{"formula": "O vacancy with added NH near the a-HfO2/a-In2O3 interface", "case": "in the amorphous In2O3, 0.6 Å away from interface 1", "xc": "r2SCAN", "remark": "one site in one model; one charge is only metastable; the glass itself may hold the carrier; includes a wider rearrangement of the stack; the same calculation in HSE06 missed its lab check", "(+2/+1) charge transition level above the VBM of amorphous In2O3 [eV]": 1.39}